- CInNbTa (P-6m2), neutral native Ta interstitial, supercell size: 32 atoms: HSE12s density of states within about 0.4 eV of the Fermi level 0.344 states/eV per atom
- Ti3NbAl12 (Im-3m): SCAN calculated band gap 0.0 eV
- Ag2GaInY4 (R-3m), (11-20)-oriented surface, thickness t = 5.1 Å: r2SCAN surface energy 1.1 J/m²
- CrRh5V2 (Amm2): WC (remark: not the ground state) net moment 0.3 μB per atom
- CoIrTi6 (I4/mmm), (100)-oriented surface, thickness t = 8.5 Å: r2SCAN (remark: doubtful) net moment 0.1 μB per atom
- RhSbSe4 (C2/m), sheet, 1 layer: HSE06+D3 calculated smallest direct gap 1.605 eV
- Y2CoNiB2N2 (P-4m2): r2SCAN lattice constant a 3.470 Å, lattice constant c 7.470 Å
- Fe3N2 (Pnma), (100)-oriented surface, thickness t = 8.5 Å: HSE06 density of states within about 0.2 eV of the Fermi level 0.160 states/eV per atom, spin polarisation near the Fermi level -45.47 %, largest spin moment on one atom 3.290 μB
- SrCo2GeP (I4mm), (100) surface, 5.7 Å film: HSE06 calculated band gap 0.0 eV
- Cd5S2Te3 (Imm2), (100)-oriented surface, thickness t = 4.4 Å: HSE06 mean distance to the nearest neighbour 2.587 Å, distance between the film's outermost nuclei 3.215 Å, shortest distance between two atoms 2.461 Å
- SeTe2Zn3 (Cc): PBEsol (remark: without LO-TO splitting) top optical phonon 210 cm⁻¹
- Bi2SSe2 (R3m), 2D slab, thickness of 2 layers: r²SCAN+D3(BJ) mean electron mass 0.14 electron masses
- CaPb2SnTe4 (P2/m), neutral Sn on the Te site (next to 1 Ca, 3 Pb and 2 Sn), 32-atom host supercell, chemical potentials taken from the elemental phases: r²SCAN+rVV10 (remark: doubtful: it includes the strain energy of another functional's geometry) defect formation energy 2.4 eV
- BeS2Zn (Pmn2_1), (010)-oriented surface, thickness t = 21.7 Å: LDA electron affinity 3.4 eV
- Ga4NiRuY2 (Amm2), Ta-for-Y substitution (next to 10 Ga and 3 Ni), on 1 of 8 sublattice sites: HSE06 substitution energy 1.9 eV
- PuI3 (plutonium(III) iodide) (Cmcm), 2D slab, thickness 1 layer: r²SCAN+D3(BJ) energy of formation -1.6 eV per atom
- Zn2SiO4 (R-3), Al substituting for Zn (site 1 of 2), 1 in 12: LDA calculated widest gap near the Fermi level 2.793 eV, calculated gap between filled and empty levels 0.000 eV [expt.: undoped Zn2SiO4 (willemite, R-3): band gap = 5.4 eV]
- Rh2Sc7Se2 (Imm2): PBEsol bulk modulus 92 GPa
- Ag2IrCu21 (P2/m): HSE06 calculated band gap 0.0 eV
- LaNa2SbTe4 (P2/m): r2SCAN (remark: doubtful) mean electron mass 0.25 electron masses
- K2NiF4-type C2S (I4/mmm), (001)-oriented surface, thickness t = 5.8 Å: LDA ionization potential 4.3 eV
- Re2SSe7W2 (P1), neutral W on the Se site (site 3 of 7), 24-atom host supercell, chemical potentials taken from the elemental phases: HSE06 (remark: doubtful: it includes the strain energy of another functional's geometry) defect formation energy 4.9 eV
- Sc4Ag2ZnGa (R-3m): LDA density of states within about 0.2 eV of the Fermi level 0.970 states/eV per atom
- CoITe, neutral I-site vacancy in a sheet, supercell size: 36 atoms: PBEsol height between the outermost atoms 2.934 Å, mean outward shift of the defect site's first shell of neighbours 0.096 Å, largest shift of a host atom 0.113 Å
- CuTi3 (P4/mmm), (110)-oriented surface, thickness t = 4.0 Å: PET-OMat-S (machine-learned potential) surface energy 1.6 J/m²
- F3GeK, (100) slab, roughly 14 angstroms thick, using the ordered phase's crystallographic axes, outermost potassium atoms replaced by sodium: PBEsol electron affinity 2.6 eV
- FeIO6Rb (P312), neutral native O interstitial, 27-atom host supercell, chemical potentials taken from the elemental phases: PBEsol defect formation energy 3.0 eV
- Cr3Sn (Pm-3n): LDA density of states within about 0.4 eV of the Fermi level 0.977 states/eV per atom
- CuLaPdSb2 (P4/nmm), neutral B interstitial, supercell size: 40 atoms: HISS density of states within about 0.4 eV of the Fermi level 0.241 states/eV per atom
- Ni4Si (I4/m), (110)-oriented surface, thickness t = 7.7 Å: r²SCAN+rVV10 surface energy 3.0 J/m²
- tetragonal perovskite lead titanium oxide: RS-DDH calculated widest gap near the Fermi level 3.191 eV, calculated gap between filled and empty levels 3.191 eV
- AsFr8Pd4Sb3 (Imm2): r2SCAN volume 43 Å³ per atom